We ran r²SCAN+D4 on platinum diphosphide (PtP2) [R-3m] and found that its compression modulus is 164 GPa.

When Ag2CsMn6Te8Tl [Pmc2_1] is calculated with r²SCAN+rVV10, the compression modulus is 19 GPa.